Calculations on a Ca(Mo) center in 2H-MoSe2 [P6_3/mmc] with DD-RSH-CAM yield a (-1/0) defect level above the top of the valence band of 0.26 eV, a (-1/0) defect level below the bottom of the conduction band of 1.12 eV, a (-2/-1) defect level above the top of the valence band of 0.94 eV and a (-2/-1) defect level below the bottom of the conduction band of 0.45 eV.
Calculations on the reaction TiCp2* → Ti(Cp)* + (Cp)* on Si/Ti-terminated C54-TiSi2(131) (axes a < b < c) with rev-vdW-DF2 yield a Ti-C bond length in the transition state (breaking bond) of 3.44 angstrom, a magnitude of the imaginary vibrational wavenumber at the saddle point, slab kept rigid of 61 cm-1, a q_ads(TS), net Bader charge of 0.08 e and a ΔZPE‡ (forward) of 0.02 eV.
Calculations on a surface Al atom (bonded to 5 O; 4.1 Å below the adsorbate-free surface's top heavy atom) beside the adsorbed product of the step O-H* + SiH(NMe2)3 → O-SiH(NMe2)2* + HNMe2 on chlorinated α-phase Al2O3(0001) bearing 5.1 terminal chlorine (Cl) and 5.1 bridging OH groups per nm² (coverage 0.73 per nm²) with HSE06 ΔSCF on r2SCAN+rVV10 geometries (remark: its lab check passed, but had no case like this; the product may have lower forms) yield a binding energy offset of the aluminum 2p3/2 photoemission peak from the substrate's own peak of 0.15 eV.
With RPBE, we obtain for Ru [Fm-3m] (under a constant hydrostatic pressure of 8 GPa, in tension along [100], other stresses relaxed, stress and strain counted from the hydrostatic state) (remark: past the first instability in r2SCAN) a true stress in tension at 25% strain of 49.2 GPa, a true stress in tension at 27.5% strain of 49.1 GPa, a true stress in tension at 30% strain of 48.9 GPa and a true stress in tension at 32.5% strain of 47.5 GPa.
Calculations on (CH3)2NNH2 adsorbed on Rh(111) precovered with 1.9 (EtCp) per nm² (1.57 nm² cell) with optB88-vdW//rev-vdW-DF2 (remark: the same calculation in rev-vdW-DF2 missed its lab check on clean surfaces; the clean surface's cell may differ in width) yield a change in adsorbate binding energy from the clean surface (positive = weakened, negative = strengthened) of 0.47 eV.
Calculations on an O atom (bonded to 1 In, 1 Ga and 2 Zn; to 2 In, 1 Ga and 1 Zn without the defect; 2.45 Å from the defect) at interstitial H (charge -1; as H on metal; nearest metals In at 1.8 Å, Ga at 1.9 Å, In at 2.5 Å, Zn at 2.6 Å and In at 3.2 Å) in amorphous mixed oxide of indium, gallium and zinc in the atomic proportions 2:3:1 with LAK on r2SCAN geometries (remark: such values missed their lab check; a learned potential made the glass; usually not the lowest form at this charge; the sign means little, as η is near 1) yield a ¹⁷O quadrupolar coupling constant C_Q of 1.08 MHz.
Calculations on an O atom (bonded to 2 Ga and 1 Zn; 3.62 Å from the defect) at an O vacancy (charge +2; the missing O was bonded to 2 Ga and 2 Zn; nearest metals Ga at 1.8 Å, Ga at 2.0 Å, Zn at 2.1 Å, Zn at 2.6 Å and Zn at 3.4 Å) in amorphous gallium-zinc oxide (1:1 Ga:Zn) with r²SCAN (remark: such values missed their lab check; a learned potential made the glass) yield a ¹⁷O quadrupolar coupling constant C_Q of 5.62 MHz and an EFG asymmetry parameter η of 0.37.
Calculations on a surface O atom (bonded to H and Ti, and to Ga of the adsorbate; donating an H bond to O; 0.1 Å below the adsorbate-free surface's top heavy atom) beside the adsorbed product of the step O-H* + GaMe3 → O-GaMe2* + CH4 on hydroxylated anatase TiO2(001) surface (4.7 terminal OH/nm²) (coverage 0.78 per nm²) with HSE06 ΔSCF on r2SCAN+rVV10 geometries (remark: its lab check passed, but had no case like this; the real surface's full reconstruction is left out; the product may have lower forms) yield an O 1s binding energy (referenced to the vacuum level of the adsorbate-free surface, calibrated to one measured line) of 536.83 eV and a binding energy offset of the oxygen 1s photoemission peak from the substrate's own peak of 1.07 eV.
With ωB97X-D3(BJ), we obtain for the gas-phase reaction Rh(hfac)(CO)2 + HCOOH → Rh(HCOO)(CO)2 + Hhfac (Hhfac: hexafluoroacetylacetone (enol), hfac: hexafluoroacetylacetonate) a Rh–O bond distance (reacting bond, first reactant) of 2.05 angstrom, a Rh–O Mayer bond order in the first reactant (reacting bond) of 0.74, a Hirshfeld partial charge on the Rh atom of the first reactant of 0.25 e, a second reactant's reacting H–O bond length of 0.97 angstrom and a second-reactant Mayer bond order for the H–O bond that undergoes reaction of 0.95.
With r²SCAN, we obtain for CuAl2 (θ phase) (211) twin boundary with Ni on Al sites (substituting on the most compressed Al site, one solute atom per 0.74 nm²) (remark: not checked against measurements) an energy change on moving the solute from a substitutional site in bulk CuAl2 to the segregation site of -0.76 eV.
With HISS, we obtain for a F(C) center in β-SiC (net spin 1 μB at charge +2 and 0 μB at charge +1) (remark: such values missed their lab check) a vertical emission energy for radiative capture of an electron by the defect in charge state +2 of 0.61 eV, a vertical excitation energy from the defect level to the CBM, initial charge state +1 of 2.41 eV, a vertical PL energy, valence band hole captured by the defect at q = +1 of 0.34 eV and a Franck-Condon photoionization energy for hole release from charge +2 of 2.15 eV.
Calculations on SnCl2 + PH3 → Sn(PH2)Cl + HCl (gas-phase protonolysis) with transition-state theory with Eckart tunneling on ωB97M-V//ωB97X-D3(BJ) (remark: this method missed its lab check on rates) yield a log₁₀[k∞(100 °C)/(cm³ molec⁻¹ s⁻¹)] of -26.0, a log₁₀[k∞(200 °C)/(cm³ molec⁻¹ s⁻¹)] of -23.2, a log₁₀[k∞(300 °C)/(cm³ molec⁻¹ s⁻¹)] of -21.4 and a log₁₀[k∞(400 °C)/(cm³ molec⁻¹ s⁻¹)] of -20.1.
Calculations on a Co(Ga) center in cubic gallium aluminum phosphide (GaAl3P4) [P-43m] (an ordered alloy) with HSE yield a minimum Co–P interatomic distance in charge state +1 of 2.31 angstrom, a Δr(Co) from the lattice site, q = +1 of 0.02 angstrom, a minimum Co–P interatomic distance in charge state 0 of 2.33 angstrom, a Δr(Co) from the lattice site, q = 0 of 0.00 angstrom, a minimum Co–P interatomic distance in charge state -1 of 2.35 angstrom and a Δr(Co) from the lattice site, q = -1 of 0.00 angstrom.
Calculations on an O atom (neighbours Ga at 1.85 Å (which has 4 O), Ga at 1.91 Å (5 O), Ga at 2.10 Å (5 O); 2.45 Å from the defect) at interstitial H (charge -1; as H on metal; nearest metals Ga at 1.5 Å, Ga at 2.6 Å, Ga at 2.7 Å, In at 2.8 Å and Ga at 3.1 Å) in amorphous indium-gallium oxide (1:5 In:Ga) with HSE06 on r2SCAN geometries (remark: such values missed their lab check; a learned potential made the glass; usually not the lowest form at this charge; includes a lasting rearrangement of the glass) yield a ¹⁷O quadrupolar coupling constant C_Q of 5.93 MHz and an EFG asymmetry parameter η of 0.64.
With optB86b-vdW on r2SCAN geometries, we obtain for a Sc(Pt) center in cubic Pt-Al compound PtAl2 [Fm-3m] (rich limits set by the pure elements or spontaneous vacancies, ignoring other compounds) (remark: not checked against measurements) a solution energy of Sc under Pt-rich conditions, relative to bulk Sc of 4.00 eV and a solution energy of Sc under Al-rich conditions, relative to bulk Sc of 1.34 eV.
Calculations on the reaction of adsorbed WF6 with adsorbed AlH3 to form adsorbed WF5 and AlH3F on W(110) with RPBE//rev-vdW-DF2 (remark: an adsorbed state has a lower form, perhaps behind a barrier; the path may rise further; only an estimate, as no saddle converged) yield an activation barrier from reactants adsorbed at infinite separation of 0.28 eV.